Task: estimate the HSE06+D3(BJ) result for CBr₃F [Pnma] (at 3 GPa).
Answer: volume 22 Å³/atom

Q: What does r2SCAN give for FeLa₂MgS₆ [R3̄] (remark: doubtful)?
A: The volume is 21 Å³/atom.

Task: estimate the PBEsol result for In₇LiBa₂ [P4̄m2].
Answer: formation energy -0.4 eV/atom

Q: What does MACE-MPA-0 (machine-learned potential) give for UPS [I4/mmm]?
A: The bulk modulus is 119 GPa.

Task: estimate the optB88-vdW result for Ru₄Zr₂TiGe₂Si₂ [Immm] (remark: doubtful: it includes the strain energy of another functional's geometry).
Answer: formation energy -0.6 eV/atom

Task: estimate the PBEsol result for TiMoV₂N₄ [P6̄m2] (on the lattice of V2MoCrN4).
Answer: elastic constant C33 888.5 GPa, elastic constant C44 280.3 GPa, Poisson's ratio (Hill average) 0.250, longitudinal speed of sound in a polycrystal 10.12 km/s, transverse speed of sound in a polycrystal 5.846 km/s and elastic Debye temperature 941.4 K

Q: What does r2SCAN give for Fe₂AgSbTe₄ [Ama2] (remark: not the ground state)?
A: The density of states within about 0.4 eV of the Fermi level is 0.463 states/eV per atom, the spin polarisation near the Fermi level is -52.24 %, the largest spin moment on one atom is 3.439 μB and the energy relative to the I-42m order is -10.78 meV/atom.

Task: estimate the PBEsol+D3(BJ) result for Ga₄LaCa [F4̄3m].
Answer: theoretical band gap 0.0 eV